{"compound": "Ag2Zn2TeO6", "space_group": "C2/m", "system": "at 8 GPa", "method": "HSE06 hybrid DFT", "calculated electronic band gap [eV]": 1.94}
{"compound": "TaPO5", "space_group": "P4/nmm", "system": "on the lattice of TaSbO5", "method": "HSE06 hybrid DFT", "calculated electronic band gap [eV]": 4.18}
{"compound": "LaScPt2Zn", "space_group": "I-4m2, tetragonal", "method": "r2SCAN+SOC", "calculated electronic band gap [eV]": 0.00}
{"compound": "Li3H2F", "space_group": "Immm, orthorhombic", "method": "PBE0-1/3+SOC", "calculated electronic band gap [eV]": 6.98}